When an O atom (bonded to 2 In and 2 Zn; 3.80 Å from the defect) at an O vacancy (charge +2; the missing O was bonded to 2 Ga and 1 Zn; nearest metals Zn at 2.0 Å, Ga at 2.2 Å, Ga at 2.3 Å, Ga at 2.5 Å and Ga at 3.3 Å) in amorphous In-Ga-Zn oxide (In:Ga:Zn = 2:1:1) is calculated with HSE06 on r²SCAN geometries (remark: such values missed their lab check; a learned potential made the glass), the ¹⁷O QCC (C_Q) is -0.97 MHz.